DFT results

[rev-vdW-DF2] gaseous Zr(C7H13N2)2(NMe2)2 (C7H13N2 has SMILES CN=C(C)C=C(C)[N-]C), from the crystal with space group P21/c, 4 formula units per primitive cell: total dipole moment μ_tot = 2.11 D, average zirconium–nitrogen bond length = 2.223 Å
[rev-vdW-DF2] elementary step SiH3Cl* → SiH2Cl* + H* at the Co/Si-terminated (100) surface of CoSi (remark: it probably has a faster way to split): d_TS(Si-H), breaking bond = 2.68 Å, ν_imag of the transition state (magnitude, slab frozen) = 373 1/cm, net atomic Bader charges summed over the adsorbate in the transition state = -0.32 e, zero-point energy contribution to the forward activation barrier = -0.08 eV
[HSE06 on r2SCAN geometries] amorphous InGaZnO4 of low density (5.53 g/cm³), Zn atom (bonded to 4 O; 2.62 Å from the defect) at interstitial H (charge -1; as H on metal; nearest metals Ga at 1.6 Å, In at 2.5 Å, In at 2.5 Å, Zn at 2.6 Å and Ga at 2.6 Å) (remark: such values missed their lab check; a learned potential made the glass; usually not the lowest form at this charge): ⁶⁷Zn NMR quadrupolar coupling parameter C_Q = 36.6 MHz
[rev-vdW-DF2] the reaction Ta(C2H5)F4* → Ta(C2H4)F4* + H* on Al-terminated Al3Ta(110) (remark: this method missed its lab check; the barrier may be too low, as DFT didn't follow the whole path): activation barrier relative to the adsorbed reactant = 0.76 eV
[r²SCAN] amorphous Ga-Zn oxide (Ga:Zn = 1:5), O atom (bonded to 1 Ga and 3 Zn; 2.80 Å from the defect) at an O vacancy (charge +2; the missing O was bonded to 4 Zn; nearest metals Zn at 2.3 Å, Zn at 2.7 Å, Zn at 2.8 Å, Zn at 3.4 Å and Zn at 3.7 Å) (remark: not checked against measurements; a learned potential made the glass; without the cell's charged background, about 0.2 eV higher per unit of positive charge; with the core hole its sign may differ): initial-state O 1s core-level binding energy shift relative to the O average in the defect-free film = 1.41 eV, initial-state chemical shift of the O 1s XPS binding energy from the same atom's defect-free value = 0.87 eV
[r2SCAN+rVV10] free-standing HfO2 slab (parent phase: monoclinic P21/c, orientation: (-111), cation layers: 5), each face losing 2 O per 44 Å² and gaining 2 F for every O lost (remark: not checked against measurements): bulk-referenced out-of-plane strain between cation planes 1 and 2 (labeled from the surface, two-face average) = 0.2 %, bulk-referenced out-of-plane strain between cation planes 2 and 3 (labeled from the surface, two-face average) = 0.1 %
[transition-state theory on r2SCAN+rVV10] clean Mo(110) surface, reaction Mo(C6H6)2 → C12H11Mo* + H* (by C-H scission) at a full inhibitor layer of aniline (bound by aniline → C6H6N* + ½ H2; 2.6 per nm²), 1.54 nm² supercell, gas pressure 10 Pa (remark: not checked against measurements; a structure isn't fully relaxed; an unconfirmed saddle; the inhibitors move aside, over an unknown barrier; with estimated vibrations): decadic logarithm of the reaction probability per incident molecule at 250 °C = -16.8
[LDA] polar o-HfO2 co-doped on the cation sublattice with Al (3.12%) and V (3.12%), σ = 0, Hf30AlVO64 SQS (one configuration), monodomain, direction 1 = longest axis, direction 3 = +P defined from the fluorite structure (remark: not checked against measurements): elastic modulus C44 = 85 GPa, elastic modulus C55 = 86 GPa, elastic modulus C66 = 126 GPa
[RPBE//rev-vdW-DF2] reaction Me-amd* → CH3NC(CH3)NCH2* + H* on Ru(10-15), Me-amd: N,N'-dimethylacetamidinate (remark: not checked against measurements): ΔE of reaction with adsorbates at infinite separation = -0.09 eV
[HSE06 ΔSCF on r2SCAN geometries] non-crystalline In–Ga–Zn oxide with [In]:[Ga]:[Zn] = 2:1:2, nearest metal to an H on metal at an O vacancy holding one H (charge +1) (remark: not checked against measurements; a learned potential made the glass; some sites include a lasting rearrangement of the glass): 1-standard-deviation spread of the Zn 2p XPS chemical shift over the 4 sites at which that atom is zinc = 0.29 eV
[PBEsol ΔSCF on r2SCAN+rVV10 geometries] clean W(110) surface, surface W atom (bonded to H and 10 W, and to C and Hf of the adsorbate; 0.1 Å above the adsorbate-free surface's top heavy atom) beside reacted HfCp2Cl2 (split into C10H9ClHf (on W), H (on W) and Cl (on W)), 0.88 nm⁻² coverage (remark: its lab check passed, but had no case like this; other products may be lower): W 4f7/2 BE (vs. E_F, one-point calibration to experiment) = 31.28 eV, W 4f7/2 binding energy shift relative to the substrate peak = -0.11 eV
[r²SCAN] monoclinic ZrO2, N_O–N_O complex, charge +4, at a 3-fold site of O, C1 symmetry, atom: one of the defect's two N, with 1 N and 3 Zr as neighbours: largest wavenumber from the one-atom partial Hessian (rest of the lattice frozen) = 1613 1/cm, Einstein wavenumber along the intermediate principal axis (all other atoms fixed) = 347 1/cm, single-atom vibrational frequency in the softest direction with all other atoms frozen = 250 1/cm